Calculated properties

MgCp2 adsorbed on bare Rh(111), coverage 1.01 per nm², intact | r²SCAN+rVV10 (remark: partly dissociated, with a bond stretched by over 18%; at best metastable, as a reacted form is lower in r2SCAN+rVV10) | shortest adsorbate–surface Mg–Rh distance 2.61 Å | shortest adsorbate–surface C–Rh distance 2.19 Å | shortest adsorbate–surface H–Rh distance 1.93 Å | largest-magnitude change in Mg-C bond length on adsorption (signed) 1.842 Å | largest-magnitude change in C-H bond length on adsorption (signed) 0.053 Å | maximum change in C–C bond length upon adsorption 0.038 Å